First-principles data

| compound | symmetry | functional | cell length a [Å] | lattice parameter c [Å] | density [g cm⁻³] | average nearest-neighbour interatomic distance [Å] | average interlayer spacing [Å] |
|---|---|---|---|---|---|---|---|
| Zr<sub>3</sub>VSe<sub>8</sub> | #166 | rVV10 | 7.468 | 18.98 | 5.199 | 2.642 | 6.325 |